compound & symmetry & system & theory & remark & result \\
\hline
hafnium telluride HfTe$_5$ & Cm & ultrathin sheet, 1 layer & DFT (LDA) & - & energy of cleavage 0.19 J/m^2 \\
SrZn5 & P6/mmm & - & hybrid DFT (HSE06) & - & density of states within about 0.4 eV of the Fermi energy 0.326 states/eV per atom \\
Zn$_5$MgSTe$_4$Se & Pm & - & SevenNet-l3i5+D3(BJ) (machine-learned potential) & - & shear modulus (VRH average) 17.73 GPa; E$_{VRH}$ 47.93 GPa; highest Gamma-point phonon wavenumber of the calculated cell 327.6 cm⁻¹; E$_{mix}$ (ref. MgZn$_5$SSe$_5$ and MgZn$_5$STe$_5$, both Pm) 13.80 meV/atom; Poisson's ratio (Hill) 0.351; polycrystalline P-wave velocity 3.898 km s⁻¹ \\
hafnium zirconium nitride HfZr$_6$N$_7$ & I4/mmm & - & DFT-PBEsol & - & elastic stiffness constant C$_{33}$ 607.9 GPa; elastic stiffness constant C$_{44}$ 129.5 GPa; Poisson's ratio (Hill) 0.242 \\
intermetallic Mg$_4$Pt$_2$Ga$_3$ & - & (100) surface slab, about 14 Å thick (on the ordered crystal's own axes), with Li for the outermost Mg & DFT (r2SCAN) & - & workfunction 3.05 eV \\
AsNbO4 & P-1 & - & r2SCAN+D3(BJ) & - & theoretical widest DOS gap near the Fermi level E$_F$ 2.969 eV; theoretical energy separation between the highest filled and lowest empty states 2.969 eV \\
VPd9Sn2 & P4/mmm & In substituting for Sn, 1 in 4 & r2SCAN+D3(BJ)-ATM & - & substitution energy E$_{sub}$ -0.05 eV \\
intermetallic La$_{10}$Co$_2$InSn & I4/mmm & - & DFT-PBEsol & doubtful: the cell and its end members may not have kept one structure & E$_{mix}$ (ref. La$_5$CoSn and La$_5$CoIn, both P4/mmm) -0.962 meV/atom \\
niobium tungsten vanadium carbide Nb$_3$WV$_2$C$_6$ & Pm & tantalum atom occupying a niobium lattice site (site 3 of 3), 1 in 6 & hybrid DFT (HSE06) & - & density of states within about 0.4 eV of the Fermi energy 0.291 states/eV per atom \\
intermetallic TiMo$_4$ & R-3m & (0001) surface, 9.1 Å film & optB86b-vdW & - & theoretical VBM–CBM gap 0.00 eV \\
GeScBiTe$_4$ & I-4m2 & - & PET-OMat-S (machine-learned potential) & - & atomic volume 32.2 Å3/atom \\
AgCu5 & Amm2 & - & r2SCAN+D3(BJ) & - & density of states within about 0.2 eV of the Fermi energy 0.302 states/eV per atom \\